Computed values

compound & symmetry & case & functional & density of states within about 0.2 eV of the Fermi level [states/eV per atom] \\
\hline
WMoNi5Ir & Amm2 & on the lattice of WMoRu5Ir & DFT-LDA & 1.028 \\